Simulation summary

Within SevenNet-0 (machine-learned potential), monoclinic KScHfSnO6 (Pm, no. 6) (remark: doubtful: the cell and its end members may not have kept one structure) is found to have a mixing enthalpy with respect to Pmm2 KScSn2O6 and Pmm2 KScHf2O6 of -4.856 meV/atom.